Calculated properties

HSE06+D3 predicts that SnGeO<sub>3</sub> (P2<sub>1</sub>/m) has an average distance from the Sn site to its 5 nearest neighbors of 2.450 angstrom.